According to HSE06 with spin-orbit coupling where it matters, at 300 K, rhombohedral Ag$_2$MoCl$_6$ [R-3, #148] (remark: without spin-orbit coupling) has a density of states effective mass for electrons m$_{de}$ with the HSE06 hybrid functional of 1.23 m_e.

At the r2SCAN+U level, orthorhombic Ra$_2$Cu$_3$O$_5$ [Cmmm, #65] shows a formation energy per atom of -1.6 eV atom⁻¹.

According to r2SCAN meta-GGA, the (102) surface of tetragonal Y$_4$Ni$_3$Al$_{16}$ [P4/mmm, #123] (spin-unpolarized) has a γ$_{surf}$ of 1.4 J/m².

At the r2SCAN meta-GGA level, V6MnGe [P4/mmm] shows a formation energy per atom of -0.2 eV atom⁻¹.

According to r2SCAN's bands fitted to HSE06's (with spin-orbit coupling), chalcopyrite cadmium silicon arsenide [I-42d, #122] (temperature: 600, bands: hse06, doping: 20) has an E$_g$ used (HSE06+SOC, < 0 for band overlap) of 1.64 eV.

At the r2SCAN+rVV10 level, orthorhombic Pd$_2$Se [Pnma, #62] shows a hyperbolic bandwidth of 0.00 eV, a CIE 1976 a,b chroma of 3, a L* of 79, an a* of 2, a b* value of 3 and a lowest plasma energy E$_p$ over electric-field directions of 2.21 eV.

According to r2SCAN+rVV10, Dy(HCO2)3 [R3m] has an atomic volume of 9 Å3/atom.

According to an independent-particle absorption spectrum (r2SCAN, shifted to G0W0's gap), orthorhombic MgGa$_2$SiN$_4$ [Pmn2$_1$, #31] has a computed optical absorption edge minus bandgap of 0.12 eV, a Δn at 589 nm of 0.016 and an index of refraction at 589 nm of 2.09.